Simulation summary

- near-interface oxygen vacancy in a-Al2O3/a-InGa3Zn2O8, layer: amorphous InGa3Zn2O8, distance from interface 1: 2.6 Å, bonded atoms: 1 Ga + 2 Zn: HSE06 (remark: one site in one model; one charge is only metastable; the glass itself may hold the carrier; includes a wider rearrangement of the stack; not converged with the cell's size; a lower structure may be missing; this method missed its lab check) Et − Ev (+2/+1), a-InGa3Zn2O8 3.22 eV, trap level (+2/+1) below EC of a-InGa3Zn2O8 -0.36 eV, Et − Ev (+2/+1), a-Al2O3 2.98 eV, trap level (+2/+1) below EC of a-Al2O3 2.46 eV